Simulation summary

With r²SCAN, we obtain for Sb migration by the vacancy mechanism in Re (space group P63/mmc) (on Re's site, paired with a vacancy of Re) a Bader atomic charge of antimony in the transition-state configuration of 0.08 e, a transition-state antimony magnetic moment of 0 μ_B, a saddle-point relaxation volume of 2.0 Å³ and a nearest antimony-rhenium distance at the transition state of 2.75 angstrom.

With HSE, we obtain for N on the O site (NO) in monoclinic ZrO2 (space group #14) (on the O site with 3 Zr neighbours at a mean 2.09 Å, net spin 0 μB at charge +1 and 1 μB at charge 0) (remark: one charge is never the lowest (negative U); a lower electronic state was found; one vibration describes it poorly; such values missed their lab check) a Huang–Rhys factor S for relaxation in charge state +1 from the geometry of charge state 0 of 31, an effective phonon energy ħΩ in charge state +1, along the +1/0 configuration coordinate of 78 meV and an effective phonon energy ħΩ in charge state 0, along the +1/0 configuration coordinate of 39 meV.

With GGA-PBEsol, we obtain for the band of the antisymmetric C-H stretch of CH3 bonded to N (the lower in wavenumber of 2 such; 9 modes per cell) at the reacting site after the step Ge-H* + Hf(NMe2)4 → Ge-Hf(NMe2)3* + HNMe2 on H–Ge(111) (one Ge–H bond per surface Ge) (1.2 nm² cell) (remark: not checked against measurements; the product may have lower forms) an IR intensity per cell from the dynamic dipole normal to the surface of 100 km/mol.

With harmonic transition-state theory on r2SCAN+rVV10//rev-vdW-DF2, we obtain for the reaction Ir(MeCp)(cod)* → Ir(cod)* + (MeCp)* on Ir(211) precovered with 7.7 NH per nm² (1.82 nm² cell, cod: 1,5-cyclooctadiene) (remark: the same calculation in rev-vdW-DF2 missed its lab check on clean surfaces' barriers; may be too fast, as any rise to the separated fragments isn't counted) a log10(k1/s⁻¹), forward step, T = 200 °C of 7.2, a log10(k1/s⁻¹), forward step, T = 300 °C of 7.6 and a log10(k1/s⁻¹), forward step, T = 400 °C of 7.9.

With HSE06 on r2SCAN geometries, we obtain for AlP (F-43m) with S replacing 1.56% of the P atoms (3.8×10²⁰ cm⁻³) (periodic array of neutral dopants, at the undoped r2SCAN lattice, no spin-orbit coupling) (remark: not checked against measurements) a doping-induced shift of the lowest level of the split conduction band edge of -0.099 eV, a lowest-sublevel spectral weight of the split conduction band minimum (CBM) of 32 %, an E(2nd-lowest split CBM level, doped) − E_CBM(undoped) of -0.018 eV and a fraction of conduction-band-edge spectral weight in the second lowest of the split levels of 67 %.

With r2SCAN+rVV10, we obtain for the ligand transfer F* + Al(CH3)3 → CH3* + AlF(CH3)2, which hands CH3 to a top Al atom (originally bonded to 2 O and 2 F; already with 1 CH3 in place of as many F) on fluorinated α-Al2O3(0001), with 10.2 F per nm² (1.37 nm² cell) (remark: the saddle may be that of another motion; the starting surface has a lower form) a C-Al separation at the saddle point (bond formed in the reaction) of 2.60 angstrom, an Al-F separation at the saddle point (bond formed in the reaction) of 1.89 angstrom, an Al-C separation at the saddle point (bond broken in the reaction) of 2.00 angstrom, a F-Al separation at the saddle point (bond broken in the reaction) of 1.73 angstrom and a lower-bound estimate of the imaginary harmonic frequency at the transition state of 128 cm-1.

Calculations on an adlayer of chd on Al/Ru-terminated RuAl(110) (1.77 nm² cell, chd: 1,3-cyclohexadiene) with rev-vdW-DF2 (remark: not checked against measurements; lies above a mixture of thinner and denser layers in rev-vdW-DF2) yield an integral adsorption energy per adsorbate at 2.8 nm⁻² (negative if bound) of -1.71 eV.

Calculations on gaseous Al(tBu)3 (name: tris(tert-butyl)aluminium) with binary-encounter-Bethe (BEB) theory on Hartree-Fock orbitals with an ωB97M-V threshold (remark: this method missed its lab check) yield a maximum total electron-impact ionization cross section of 35.6 Å².

Calculations on the In-H pair (In_Sn–H_i) in rutile SnO2 (space group #136) (charge +1, spin 1/2, about C1 symmetry, nucleus: Sn with 6 O at 2.04 to 2.09 Å, 4.91 Å from the atom with the most spin) with r2SCAN on HSE06 geometries (remark: the isotropic part lacks core polarization) yield an a_iso(¹¹⁹Sn) of 25.5 MHz and an A_dip(¹¹⁹Sn) (A∥ = A_iso + 2A_dip) of -0.48 MHz.

Calculations on a surface Rh atom (bonded to 9 Rh, and to Cl of the adsorbate; level with the adsorbate-free surface's top heavy atom; one of 3 alike) beside intact adsorbed SiHCl3 on bare Rh(111) (coverage 1.01 per nm²) with r2SCAN ΔSCF on r2SCAN+rVV10 geometries (remark: its lab check passed, but had no case like this; at best metastable, as a reacted form is lower) yield a Rh 3d5/2 core-level binding energy relative to EF (calibrated against one experimental peak) of 306.77 eV, a Rh 3d5/2 chemical shift referenced to the substrate's own Rh 3d5/2 line of -0.45 eV, a Rh 3d5/2 BE shift from the substrate line (initial-state part only) of -0.47 eV and a final-state component of the Rh 3d5/2 CLS (referenced to the substrate line) of 0.02 eV.

With r2SCAN ΔSCF on r2SCAN+rVV10 geometries, we obtain for an O atom (in CH5O3Si; bonded to H and O; accepting an H bond from O, donating an H bond to O) of the adsorbed product of the step O-SiH2Me* + O3 → O-SiHMe(OOOH)* (earlier: SiH3Me binds at O-H and loses H as H2) on (101) surface of α-cristobalite SiO2 with a single-silanol density of 4.9 nm⁻² (coverage 0.61 per nm²) (remark: its lab check passed, but had no case like this; the product may have lower forms; less sure, as electrons probably drifted into a level that the hole pulls down) an O 1s BE (vs. E_vac of the adsorbate-free surface, one-point calibration to experiment) of 539.44 eV, an O 1s chemical shift referenced to the substrate's own O 1s line of 1.47 eV and a final-state component of the O 1s CLS (referenced to the substrate line) of -0.08 eV.

Calculations on an ordered monolayer of the carboxylic acid C13H26O2 (R-COOH → RCOO* + ½ H2, R = dodecyl) on bare (100)-oriented ZrN surface (4.77 molecules per nm², 1 per cell) with rev-vdW-DF2 (remark: not checked against measurements) yield a ΔE_rxn per molecule (vs uncoated surface + gas, negative if favourable) of -3.83 eV, a monolayer formation energy per unit area from the uncoated surface and the gas (negative if favourable) of -18.3 eV/nm² and a substrate workfunction (WF) before SAM deposition of 2.73 eV.

With HSE06 on r2SCAN geometries, we obtain for a Ga atom (bonded to 4 O; to 5 O without the defect; 2.43 Å from the defect) at an O vacancy (charge +2; the missing O was bonded to 2 Ga and 2 Zn; nearest metals Ga at 2.1 Å, Zn at 2.2 Å, Ga at 2.4 Å, Ga at 3.5 Å and Zn at 3.5 Å) in amorphous ternary oxide containing gallium and zinc in a mole ratio of 2 to 1 (remark: such values missed their lab check; a learned potential made the glass; includes a lasting rearrangement of the glass) a ⁷¹Ga quadrupolar coupling constant C_Q of 27.2 MHz.

Calculations on the Cd-S pair (CdGa–SN) in hexagonal GaN (charge +1, spin 1/2, about C1 symmetry) with HSE yield a total spin population on the Cd atoms of 0.04 electrons, a total spin population on the Ga atoms of -0.03 electrons, a total spin population on the N atoms of 0.97 electrons and a total spin population on the S atoms of 0.02 electrons.

Calculations on a freestanding 3.02-nm-thick (111)-oriented thin film of ScAl (space group #221) (31 atomic layers, both faces Al-terminated, 300 K, current along [10-1]) with r²SCAN (remark: not checked against measurements) yield a ballistic conductance per unit width for a Fermi level shift of -0.2 eV of 10.2 G₀/nm, a ballistic conductance per unit width for a Fermi level shift of -0.1 eV of 9.66 G₀/nm, a ballistic conductance per unit width for a Fermi level shift of +0.1 eV of 10.4 G₀/nm and a ballistic conductance per unit width for a Fermi level shift of +0.2 eV of 11.3 G₀/nm.

Calculations on the reaction of adsorbed Al(CH3)3 with adsorbed WBr5 to form adsorbed Al(CH3)3Br and WBr4 on W(110) with harmonic transition-state theory on rev-vdW-DF2 (remark: this method missed its lab check on barriers; a bond is so stretched that an adsorbate may be little more than its pieces; only an estimate, as no saddle converged) yield a log10 of the reverse rate coefficient in s⁻¹ per surface site at 300 °C, for unit coverages of the reacting species of 2.2.

Calculations on a 6-layer WSe2 film with layer sequence AbA CaC AbA BcB AbA BcB (sites lettered from the bottom, anions in capitals) with HSE06-D3(BJ) on r2SCAN+rVV10 geometries (remark: not checked against measurements) yield a potential step ΔV (upper minus lower vacuum) of -46.3 mV and an out-of-plane polarization P_2D (positive upward) of -0.410 pC/m.

Calculations on an O atom (bonded to 4 Zn at 1.84 to 2.21 Å) in amorphous ternary oxide containing indium and zinc in a mole ratio of 1 to 5 (defect-free, quenched sample 6) with r2SCAN with semicore states (remark: such values missed their lab check; a learned potential made the glass) yield a ¹⁷O C_Q of 2.94 MHz.

Calculations on the aqueous InF2(H2O)-NHIn(OH)2(H2O) + H3PO4 reaction (In–N cleavage, InN cluster model) (3 further explicit waters, etchant at 1 mol/L, a path on which the metal first binds the new group) with r2SCAN-D4/SMD//B3LYP-D4 (remark: this method missed its lab check; includes the metal's uptake of water; the metal may hold too few waters; forms with a further bridge, which can be much lower, were left out) yield a relative Gibbs energy of the pre-reactive complex (25 °C, separated reactants as zero) of -105.1 kJ mol⁻¹, a relative Gibbs energy of TS1 (In-O formation, 25 °C, separated reactants taken as zero) of -90.2 kJ mol⁻¹, a G(intermediate) − G(separated reactants) at 25 °C (bond intact, new non-aqua ligand on the metal) of -119.1 kJ mol⁻¹, a relative Gibbs energy of TS2 (In-N cleavage and H transfer, 25 °C, separated reactants = 0) of -41.5 kJ mol⁻¹ and a ΔGPC relative to isolated reactants (T = 25 °C) of -142.8 kJ mol⁻¹.

With HSE06 on r2SCAN geometries, we obtain for a Ga atom (with a share of the trapped electrons; neighbours O at 1.86, 1.88 and 1.94 Å; nearest metal In at 3.07 Å; 1.67 Å from the defect) at an O vacancy (charge 0; the missing O was bonded to 2 In and 2 Ga; nearest metals Ga at 1.7 Å, In at 1.9 Å, Ga at 2.6 Å, In at 2.7 Å and Ga at 3.6 Å) in a-InGaZnO (In:Ga:Zn = 2:3:1) (remark: such values missed their lab check; a learned potential made the glass) a ⁷¹Ga quadrupolar coupling constant C_Q of -8.1 MHz and a η (EFG) of 0.78.

With rev-vdW-DF2, we obtain for the reaction Al(CH3)2(Cp)* → Al(CH3)(Cp)* + CH3* on Al/Cu-terminated θ-CuAl2(101) an aluminum-carbon distance in the activated complex (bond being broken) of 2.72 angstrom, an imaginary frequency of the transition state (magnitude, rigid slab) of 58 cm-1, a q_Bader(ads) at the TS of -0.31 e and a ΔE_ZPE‡ for the forward reaction of -0.01 eV.

Calculations on the third intermediate in the aqueous cleavage of the Ge-Ge bond of Ge(OH)2F-GeH3 (a cluster model of germanium) by HF2⁻ (3 further explicit waters, etchant at 1 mol/L, associative path; at this point: with the bond broken and a new group on the center) with ωB97M-V/SMD//B3LYP-D4 yield a q_IAO(central Ge) of 1.88 e and a q_IAO(leaving Ge) of -0.34 e.

With r2SCAN+rVV10, we obtain for the band of the rock of NH2 bonded to N (mixed with the bend of NH bonded to Mo and N; wag of NH2 bonded to two Si; one mode per cell) at the reacting site after the step N-MoF5* + N2H4 → N-MoF4(NHNH2)* + HF (earlier: MoF6 binds at N-H and loses F as HF; one surface proton had also moved) on β-Si3N4(0001) (NH2: 6.0 nm⁻², NH: 6.0 nm⁻²) (1.5 nm² cell) (remark: not checked against measurements; the product may have lower forms) an IR intensity per cell from the dynamic dipole normal to the surface of 27 km/mol.

Calculations on an ordered alloy with Te on 1 of 8 N sites in AlN (space group P63mc) (wurtzite structure, neutral Al8N7Te cell of symmetry P3m1, in tension along [0001], other stresses relaxed) with r²SCAN (remark: the structure may change to another form before the highest stress) yield a tensile stress (true) at 9.4% extension of 22.3 GPa, a tensile stress (true) at 10% extension of 14.3 GPa, a tensile stress (true) at 12.5% extension of 18.6 GPa, a tensile stress (true) at 15% extension of 22.1 GPa, a tensile stress (true) at 17.5% extension of 24.4 GPa and a tensile stress (true) at 19% extension of 24.7 GPa.

Calculations on CH3CC adsorbed on Al/Rh-terminated RhAl(110) precovered with 15.8 Al per nm² (1.01 nm² cell) with rev-vdW-DF2 (remark: the surface itself rearranges) yield a smallest bond length between C of the adsorbate and Al of the surface of 1.96 angstrom, a longest C-C bond length in the adsorbate of 1.51 angstrom and a longest C–H bond in the adsorbed species of 1.11 angstrom.

Calculations on Ni(iPr-amd)2 adsorbed on Al/Ni-terminated NiAl(110) precovered with 4.9 C2H5 per nm² (1.64 nm² cell, iPr-amd: N,N'-diisopropylacetamidinate) with RPBE//rev-vdW-DF2 (remark: the same calculation in rev-vdW-DF2 missed its lab check on clean surfaces) yield an E_ads (negative if bound) of 0.66 eV.

With r2SCAN+rVV10, we obtain for a short-circuited RuAl/PbTiO3/RuAl (001) heterostructure with Ru-terminated RuAl and with PbTiO3 in the tetragonal P4mm phase (16 cation planes thick, ending in TiO2 below and PbO above, CsCl-type RuAl strained to fit the film, abrupt single-domain model, polarized away from the top interface, planes counted from the interface that the polarization points away from) (remark: not checked against measurements; the electrode is strained by up to 8.0%) a plane-resolved DOS at E = EF in cation plane no. 1 of 0.095 per eV per cation, a plane-resolved DOS at E = EF in cation plane no. 2 of 0.041 per eV per cation, a plane-resolved DOS at E = EF in cation plane no. 3 of 0.0068 per eV per cation, a plane-resolved DOS at E = EF in cation plane no. 4 of 0.0021 per eV per cation, a plane-resolved DOS at E = EF in cation plane no. 5 of 0.00026 per eV per cation and a plane-resolved DOS at E = EF in cation plane no. 6 of 0.00092 per eV per cation.

With r2SCAN+rVV10//rev-vdW-DF2, we obtain for MoO2Cl2(ads) → MoOCl2(ads) + O(ads) on Mo(110) at a CH3 precoverage of 3.6 nm⁻² (1.12 nm² cell) (remark: the same calculation in rev-vdW-DF2 missed its lab check on clean surfaces' barriers) a forward barrier Ea,fwd, referenced to the adsorbed reactant of 0.15 eV.

Calculations on interstitial P (P_i) in TaN (space group #189) (most stable site, P taken from PH3 with release of H2) with r2SCAN+rVV10 on rescaled r2SCAN geometries (remark: not checked against measurements; the small cell strains the interstitial, raising its energy) yield a heat of solution without zero-point correction of 4.69 eV and a ΔE_sol (with r2SCAN ZPE correction) of 4.54 eV.

Calculations on (Dy, Ta) co-doped anatase TiO2 (1 Dy_Ti + 1 Ta_Ti in 16 f.u.) (lowest arrangement found, stress-free, space group P1) with GGA-PBEsol (remark: not checked against measurements) yield a minimum Γ-point optical phonon wavenumber (48-atom cell, without LO/TO splitting) of 53 cm-1 and a frequency of the hardest optical Γ mode in the 48-atom cell with no LO-TO correction of 857 cm-1.

With r2SCAN-D4/SMD//B3LYP-D4, we obtain for the Si(OH)2O(SiH2O) ring + H2F3⁻ reaction (aqueous, Si-O cleavage at Si(OH)2-O, strained SiO2 cluster model) (3 further explicit waters, etchant at 1 mol/L, associative path) (remark: this method missed its lab check) a ΔG‡ at 25 °C (maximum rise in G from the reactants or any prior minimum) of 18.3 kJ mol⁻¹ and a log10(k_Eyring/s⁻¹) per bond at 25 °C with 1 mol/L etchant of 9.6.

With r2SCAN+rVV10, we obtain for the band of the skeletal bend at N bonded to two C and Hf (mixed with the antisymmetric Hf-N stretch of N bonded to two C and Hf; rock of CH3 bonded to N; one mode per cell) at the reacting site after the step O-H* + Hf(NMe2)4 → O-Hf(NMe2)3* + HNMe2 on hydroxylated MgO(111), with 13.1 bridging OH per nm² (0.9 nm² cell) (remark: such values missed their lab check in r2SCAN+rVV10; the product may have lower forms) a harmonic frequency of 509 cm-1 and a harmonic wavenumber ν̃ of the deuterated analogue (D instead of H) of 437 cm-1.